Computed values

Calculations on Zr3Te5Se (R3) with rVV10 yield a C33 of 40.42 GPa, a C44 of 13.46 GPa and a Poisson's ratio (Voigt–Reuss–Hill average) of 0.229.